At the HSE06 + one-dimensional multiphonon theory level, Ir on Hf's site in monoclinic HfO2 [P21/c] (net spin 1 μB at charge -2 and 0 μB at charge -3) (remark: one charge is never the lowest (negative U); such values missed their lab check badly, and real capture can be far faster) shows a direct MPE electron capture cross section at 300 K (initial charge -2) of 1.2e-19 cm², a direct MPE electron capture cross section at 150 K (initial charge -2) of 4.1e-21 cm², a direct MPE electron capture cross section at 450 K (initial charge -2) of 6.2e-19 cm², an electron trapping coefficient at 300 K via direct multiphonon emission, trap charge state -2 prior to capture of 1.1e-12 cm³/s and an E$_σ$ for electron capture near 300 K, initial charge state q = -2 of 0.11 eV.